First-principles data

| formula | symmetry | system | theory | result |
|---|---|---|---|---|
| Ca5AsCl7 | R-3m, #166 | - | r²SCAN with independent particles and HSE06's gap | linear absorption coefficient at a wavelength of 589 nm 0.00 per μm |
| AuK3S3 | P4_2/mnm, #136 | - | r²SCAN+rVV10 with independent particles and HSE06's gap | linear absorption coefficient at a wavelength of 589 nm 0.00 per μm |
| Rb3(NO2)Br2 | P1 | gap: HSE06, wavelength: 589, thickness: 500 | r²SCAN+rVV10 with independent particles and HSE06's gap | linear absorption coefficient at a wavelength of 589 nm 0.00 per μm; theoretical maximum solar cell efficiency for a film 500 nm thick 0.0 %; high-frequency dielectric constant ε_∞ in the independent-particle approximation 2.39; Abbe number (ν_d) 46.1 |
| PaBO4 | I4_1/amd, #141 | - | an independent-particle absorption spectrum (r²SCAN, shifted to HSE06's gap) | linear absorption coefficient at a wavelength of 589 nm 0.00 per μm; birefringence at 589 nm 0.063; calculated offset of the absorption edge above E_g 0.16 eV |